Computed values

We ran r²SCAN on Zr6CO2 [P-31m] and found that its mass density is 6.71 g/cm³, its signed distance to the hull of all other phases (positive above) is 71 meV per atom, its cohesive energy is 6.79 eV per atom and its N(E_F) is 0.82 per eV per atom.
When Ca2MgSiTe [P4/nmm] is calculated with HSE, the calculated electronic band gap is 0.45 eV.
We ran r2SCAN, for one domain at 0 K on 4H-AlN and found that its abs(d_33) is 2.8 pC/N.
When SmRh3O6 [C2/m] (temperature: 300) is calculated with Boltzmann equation in r2SCAN, the κ_l,avg at room temperature (r²SCAN) is 18.0 W/m-K, the lattice thermal conductivity along the least conductive direction at room temperature (BTE, r2SCAN) is 6.96 W/m-K, the lattice thermal conductivity anisotropy ratio κ_max/κ_min at room temperature (BTE, r2SCAN) is 3.95, the average relative linewidth ⟨Γ/ω⟩ at room temperature from the r2SCAN phonon Boltzmann equation is 0.80 % and the ratio of coherence conductivity κ_c to total lattice thermal conductivity κ_L at room temperature (BTE with the r2SCAN functional) is 1.68 %.
We ran AMSET without the carriers' screening of phonons (r2SCAN's bands fitted to HSE06's, with spin-orbit coupling) on Ba3GaN3 [P21/c] (temperature: 900, bands: hse06, carriers: electrons, doping: 19) and found that its AMSET thermopower at n = 10¹⁹ cm⁻³ and T = 900 K is -504 μV K⁻¹, its AMSET power factor at 900 K and optimal electron doping is 3.4 μW/(cm K²), its AMSET power factor at 900 K and optimal electron doping along the most favourable axis is 3.7 μW/(cm K²) and its n-type power factor anisotropy at 900 K (AMSET, best-axis peak over worst-axis value at the same doping) is 1.2.
We ran r²SCAN on CaCdO2 [P4/mmm] and found that its bulk modulus K is 131 GPa.
We ran r²SCAN on VO [Pbcm] (temperature: 300, grain: 20) and found that its four-phonon (4ph) share of scattering among the phonons responsible for heat transport at room temperature from the Peierls–Boltzmann equation in r2SCAN is 3.4 % and its phonon mean free path at 50% cumulative lattice thermal conductivity at room temperature (BTE, r2SCAN) is 90.9 nm.
We ran r²SCAN on TiCrSi4 [F222] and found that its mass density is 4.55 g/cm³, its signed distance to the hull of all other phases (positive above) is 93 meV per atom, its cohesive energy is 4.79 eV per atom and its N(E_F) is 0.48 per eV per atom.